Simulation summary

According to rev-vdW-DF2, IrH(PF3)4 on N/Ir(111) at an N precoverage of 3.7 atoms/nm² (1.61 nm² cell) (remark: an adsorbed state may be short-lived) has a max. Ir-P bond length (adsorbate) of 2.25 Å, a max. F-P bond length (adsorbate) of 1.58 Å and a d_Ir–H of the adsorbed species of 1.66 Å.